Cd4SSeTe2 (Pm, No. 6), (001) in-plane biaxial strain of -3% by DFT (PBEsol) -> energy relative to the unstrained cell 11.20 meV/atom, mean in-plane stress, positive in tension -1.950 GPa
ordered W0.5Mo0.5 (Cmme, No. 67), (001) in-plane biaxial strain of +1.6% by EAM (force field) -> energy relative to the unstrained cell 12.10 meV/atom, mean in-plane stress, positive in tension 7.459 GPa
Cu4Ge2Zr3 (P-62m, No. 189), uniaxial [1-100] strain of +2% by PET-MAD-S 1.6 (machine-learned potential) -> energy relative to the unstrained cell 2.650 meV/atom, uniaxial stress, positive in tension 2.714 GPa
GeSiW (P3_212, No. 153), uniaxial [0001] strain of -0.75% by MACE-MPA-0 (machine-learned potential) -> energy relative to the unstrained cell 0.721 meV/atom, uniaxial stress, positive in tension -2.172 GPa
Ge5Si (Imm2, No. 44), (001) in-plane biaxial strain of -0.75% by optB86b-vdW -> energy relative to the unstrained cell 1.054 meV/atom, mean in-plane stress, positive in tension -0.957 GPa
ordered Al1.5Ga0.5O3 (Cm, No. 8), (010) in-plane biaxial strain of -4.5% by DFT (PBEsol) -> energy relative to the unstrained cell 52.15 meV/atom, mean in-plane stress, positive in tension -19.59 GPa
In2Sb2Se3Te3 (Imm2, No. 44), -3% [001] uniaxial strain, lateral dimensions fixed by DFT (r2SCAN) -> energy relative to the unstrained cell 5.693 meV/atom, uniaxial stress, positive in tension -2.175 GPa
ordered W0.5Mo0.5S2, nanosheet, uniaxial strain of +3% in the sheet plane, transverse to the shortest primitive vector, no Poisson relaxation by vdW-DF -> energy relative to the unstrained cell 10.25 meV/atom, uniaxial stress, positive in tension 3.486 N/m
O6Si2Ti (C222, No. 21), under biaxial strain of -2.25% in the (100) plane, other dimensions fixed by rigid-ion Morse (force field) -> energy relative to the unstrained cell 13.26 meV/atom, mean in-plane stress, positive in tension -6.305 GPa
Ag3Cu3Sn2 (Pm, No. 6), (001) in-plane biaxial strain of +0.8% by PET-MAD-S 1.6 (machine-learned potential) -> energy relative to the unstrained cell 0.311 meV/atom, mean in-plane stress, positive in tension 0.419 GPa
Mo2N3V (P-6m2, No. 187), (11-20) in-plane biaxial strain of +0.8% by PET-OMat-S (machine-learned potential) -> energy relative to the unstrained cell 3.003 meV/atom, mean in-plane stress, positive in tension 5.991 GPa
GeSb2Se2Te2, sheet, +0.75% biaxial strain in its plane by DFT (PBEsol) -> energy relative to the unstrained cell 0.785 meV/atom, mean in-plane stress, positive in tension 0.855 N/m